Fe2(SeO3)3 in P63/m was studied in r2SCAN+U, where its compression modulus equals 31 GPa.

GaTh5Se4 in I4/m was studied in r2SCAN+rVV10, where its electric field gradient Vzz at Ga equals 3.49 ×10²¹ V/m², its electric field gradient asymmetry η at the gallium nucleus equals 0.00, its magnitude of the Ga quadrupole coupling constant equals 14.4 MHz, its highest Ga NQR frequency equals 7.21 MHz, its electric field gradient Vzz at Se equals 1.00 ×10²¹ V/m² and its electric field gradient asymmetry η at the selenium nucleus equals 0.15.